surface reaction BH3_ads → BH2_ads + H_ads on Rh(111) with 11.9 × 10¹⁴ cm⁻² of preadsorbed F, slab cell with a surface area of 1.01 nm²
functional: optB88-vdW//rev-vdW-DF2
remark: the same calculation in rev-vdW-DF2 missed its lab check on clean surfaces' barriers
ETS − EIS, with the adsorbed reactant as initial state: 0.37 eV
Ea of the reverse step, with the products adsorbed apart as the reference: 0.14 eV
ETS(covered) − ETS(clean), both relative to the gas phase: 1.85 eV

splitting of surface-bound SiCH3 into surface-bound CH3 and one silicon adatom on the cobalt/silicon-terminated (110) face of CoSi2
functional: harmonic transition-state theory on optB88-vdW//rev-vdW-DF2
remark: the same calculation in rev-vdW-DF2 missed its lab check on barriers
log₁₀ of the forward rate constant kf (s⁻¹) at 200 °C: -2.5
log₁₀ of the forward rate constant kf (s⁻¹) at 300 °C: 0.2
log₁₀ of the forward rate constant kf (s⁻¹) at 400 °C: 2.0
log10(k_rev/s⁻¹) at 300 °C, per site at unit coverages: 5.2

ordered Hf0.5Zr0.5O2 (Pc), La–Sc defect pair (La_Hf–Sc_Hf), polar orthorhombic phase, Hf and Zr in alternate (001) planes, charge -1, spin 1/2, about C1 symmetry, nucleus: Zr with 7 O at 2.02 to 2.29 Å, 2.09 Å from the atom with the most spin
functional: PBEsol on HSE06 geometries
remark: this charge is never the stable one; the isotropic part is numerically unsure by about 3 MHz; the isotropic part lacks core polarization
isotropic ⁹¹Zr HFCC: 10.5 MHz

Al6Re (Cmcm), substitutional Cl (Cl_Re) in the off-centre configuration
functional: PBEsol + defect scattering theory
remark: not checked against measurements; only the initial slope, as a whole at.% may add far less; may depend on the cell's size
Δρ0,avg/c in the dilute limit: 162 μΩ cm per at.%

V_Al defect in the interface region of Al2O3 on Al0.25Ga0.75N(0001), 3.4 Å into Al0.25Ga0.75N from interface 1, Ga-face Al0.25Ga0.75N (0001) / Al2O3, 4-fold N coordination
functional: TASK
remark: one site in one model; the same calculation in HSE06 missed its lab check
Fermi level position above the Al0.25Ga0.75N VBM where the stable charge state changes between 0 and -1: 0.86 eV
Fermi level position above the Al0.25Ga0.75N VBM where the stable charge state changes between -1 and -2: 1.34 eV
Fermi level position above the Al0.25Ga0.75N VBM where the stable charge state changes between -2 and -3: 2.00 eV

clean Al(111), ordered monolayer of the alkyne C6H10 (R-C≡CH → RCC* + ½ H2, R = butyl), packing density 4.15 molecules/nm², 2 per supercell
functional: r²SCAN+rVV10 on rev-vdW-DF2 geometries
remark: not checked against measurements; a thicker slab binds a little more weakly
SAM formation energy per molecule vs the unfunctionalized surface and gas-phase precursor (negative if exothermic): -0.75 eV

α-cristobalite SiO2(101) with 4.9 single silanols per nm², band of the rock of CH3 bonded to N (mixed with the rock of CH3 bonded to C; the higher in wavenumber of 2 such; one mode per cell) at the reacting site before the step O-Hf(NEtMe)(OH)2* + H2O → O-Hf(OH)3* + HNEtMe (earlier: Hf(NEtMe)4 binds at O-H and loses NEtMe as HNEtMe, then H2O replaces the grafted group's NEtMe with OH, releasing HNEtMe (twice)), 1.6 nm² cell
functional: r²SCAN+rVV10
share of the assigned vibration in the band: 32 %

InP:Ca (F-43m, [Ca] = 1.2×10²¹ cm⁻³, 6.25% of the In sublattice), periodic impurity array (q = 0), undoped r2SCAN+rVV10 latt. params., w/o SOC
functional: LAK on r²SCAN geometries
remark: not checked against measurements
VBM position above EF in the charged, jellium-compensated undoped cell with the same hole count: 0.256 eV

CH3CH(CH3)NCHCH* → CH3C(CH3)NCHCH* + H* on the Al-terminated NiAl(100) surface
functional: rev-vdW-DF2
transition-state C–H bond length for the bond being broken: 1.54 Å
magnitude of the imaginary frequency at the transition state in the rigid-slab approximation: 664 cm^-1
net Bader charge on the adsorbate in the activated complex: -2.81 e
ZPE correction to the forward barrier: -0.21 eV

gaseous HfCl4(thf), name: tetrachloro(tetrahydrofuran)hafnium
functional: G0W0@ωB97X-D3(BJ)//ωB97X-D3(BJ)
remark: not checked against measurements
binding energy of occupied level 25, counted from the highest, with levels of like energy grouped: 33.3 eV

protolytic elimination of HBr from SiBr3I + HI to form SiBr2I2 in the gas phase
functional: ωB97M-V//ωB97X-D3(BJ)
remark: this method missed its lab check on activation energies
activation enthalpy ΔH‡ at 298 K for the singlet pathway from isolated reactants: 177.8 kJ/mol

buckled-dimer Si0.5Ge0.5(100)p(2×2) surface without adsorbates, surface Si atom (bonded to Si and Ge, and to O of the adsorbate; 0.7 Å below the adsorbate-free surface's top heavy atom) beside adsorbed atomic O, 0.82 nm⁻² coverage
functional: HSE06 ΔSCF on r²SCAN+rVV10 geometries
remark: one random arrangement of the alloy; a bond of the surface opens; less sure, as electrons probably drifted into a level that the hole pulls down
EB(Si 2p3/2) (adsorbate-free surface E_vac = 0, calibrated to one experimental line): 105.45 eV
Si 2p3/2 binding energy shift relative to the substrate peak: 1.22 eV